First-principles data

Within HSE06 hybrid DFT, Cu2HgGeSTe2Se [Cm, monoclinic] is found to have a formation enthalpy of -0.3 eV/atom.
CsZnGaF6 [P312, trigonal] was studied in r2SCAN meta-GGA, where its formation enthalpy equals -2.9 eV/atom.
Cs2ZnCl2Br2 [I4/mmm, tetragonal] was studied in PET-OMAD-S (machine-learned potential), where its formation enthalpy equals -1.6 eV/atom.
Within rev-vdW-DF2, Ta5Hg [P4/mmm, tetragonal] is found to have a formation enthalpy of 0.2 eV/atom.
Within PET-OMat-S (machine-learned potential), HfTaSi [Ima2, orthorhombic] is found to have a formation enthalpy of -0.6 eV/atom.
Within PET-MAD-S 1.6 (machine-learned potential), SrCuSi [P63/mmc, hexagonal] is found to have a formation enthalpy of -0.4 eV/atom.
Within MS-B86bl, HfSb2 (hafnium diantimonide) [I4/mcm, tetragonal] is found to have a formation enthalpy of -0.5 eV/atom.
Within SevenNet-l3i5 (machine-learned potential), GaAl3P3As [P3m1, trigonal] is found to have a formation enthalpy of -0.5 eV/atom.